Computed values

With PBEsol ΔSCF on r2SCAN+rVV10 geometries, we obtain for a B atom (bonded to 3 Cl, and to O of the surface) of intact adsorbed BCl3 on AlN(0001) with OH (θ = 3/4) and H₂O (θ = 1/4) coadsorbed on separate top-layer Al atoms (coverage 1.00 × 10¹⁴ cm⁻²) (remark: its lab check passed, but had no case like this; the slab has an unscreened polarization field; the surface is metastable, as it has a lower form; the slab's own field lowers the top's lines by roughly 0.55 eV against the substrate's; a bond of the surface opens) a B 1s binding energy (referenced to the vacuum level of the adsorbate-free surface, calibrated to one measured line) of 197.53 eV. Calculations on Au_5 cluster on the hydroxylated (1̄11) surface of monoclinic HfO₂ with 2.3 nm⁻² terminal OH and 2.3 nm⁻² bridging OH (most stable configuration found, no reaction with the surface) with r2SCAN+rVV10 (remark: this method missed its lab check) yield an energy gain per atom on clustering of isolated adatoms (positive if clustering is favourable) of 1.31 eV, a detachment energy of one atom to an isolated adatom of 0.84 eV, an energy per metal atom referenced to the bulk phase of the metal of 1.23 eV, an Eb = (E_slab + n E_atom − E_cluster/slab)/n of 2.59 eV and a reaction energy for dissociation into adsorbed fragments of 3 and 2 atoms of 0.84 eV. Calculations on an ordered alloy with Si substituting for 1 of 32 Ge atoms in germanium (Ge) (Fd3̄m, No. 227) (I4̄3m Ge₃₁Si simulation cell, zero net charge) with DFT-r2SCAN yield a mean lattice parameter ⟨a⟩ (host-cell basis) of 5.670 Å. With rev-vdW-DF2, we obtain for the band of the C-H stretch of CH3 bonded to N (the lower in wavenumber of 2 such; 2 modes per cell) at the reacting site after the step SiMe3(NMe2) → SiMe3* + NMe2* on clean W(110) surface (1.1 nm² surface cell) (remark: the product may have lower forms) a mean bond distance of the stretching bonds of 1.113 Å. With rev-vdW-DF2, we obtain for interstitial sulfur beneath the stepped Ru(101̄5) surface (S areal density 1.0 nm⁻², energetically preferred site in the top 2.15 Å of the solid) (remark: a host atom moved far off its site; metastable, as a structure with a displaced host atom lies lower) a frequency ν of the softest of the three localized S modes with the host held fixed of 252 1/cm, a second lowest of the three S normal-mode frequencies in a rigid host of 296 1/cm and a wavenumber ν̃ of the highest of three localised sulfur vibrations in a static lattice of 453 1/cm. With DD-PBE0 on HSE06 geometries, we obtain for C on Si's site next to Mg on Si's site in β-Si3N4 (P63/m) (charge -1, spin 1/2, about C1 symmetry, nucleus: N with 2 Si at 1.68 Å and 1 Mg at 1.97 Å, 2.59 Å from the atom with the most spin) an isotropic ¹⁴N hfcc of 23.4 MHz, a ¹⁴N anisotropic hyperfine constant b (A∥ = a + 2b) of 12.9 MHz, a CQ(¹⁴N) of -1.94 MHz and a N↑ − N↓ in the atom's Voronoi cell of 0.244 electrons. Calculations on the Hf–C complex (Hf_{Si}–C_{Si}) in alpha-quartz silica (charge +1, spin 1/2, about C1 symmetry, nucleus: O with 1 Si at 1.68 Å, with the most spin) with DFT-HSE06 yield a smallest-magnitude principal value of the ¹⁷O hyperfine tensor of 89.8 MHz, a ¹⁷O principal hyperfine coupling constant (middle by magnitude) of 91.6 MHz, a principal component of A(¹⁷O) with the largest absolute value of -310 MHz and a core correction A1c to the ¹⁷O Fermi-contact hyperfine coupling of 112 MHz. Calculations on substitutional Al on the Rh site in rhodium silicide (RhSi) (Pnma, No. 62) with PBEsol on r2SCAN geometries (remark: not checked against measurements) yield a solution energy of Al relative to bulk Al and bulk Rh of 1.75 eV.